Crystal	Symmetry	Case	Functional	Remark	Result
Si2N2O	Cmc21	vacancy of O next to interstitial H, charge -1, C1 symmetry	PBEsol at r2SCAN's lattice	-	H–Si bond length at the defect 1.573 angstrom
diamond-cubic Ge	-	(Si_{Ge} + H_{i}) complex, C_3v configuration in the +1 charge state, lattice constants fixed at measured values	DFT-PBEsol	-	H-Si bond distance at the defect in the 64-site cell with one k-point 1.585 angstrom
diamond cubic Si	Fd-3m	Ge on Si's site next to interstitial H, charge +1, nearly C3v symmetry	PBEsol at r2SCAN's lattice	the structure may be metastable in r2SCAN	H-Si bond distance at the defect in the 64-site cell with one k-point 1.575 angstrom